Calculated properties

crystal	symmetry	theory	result
TlFe2Se2	C2/m	hybrid DFT (HSE06)	calculated band gap 1.24 eV
K2NiRhO6	C2/c	r2SCAN+U	V/N 14.3 Å3/atom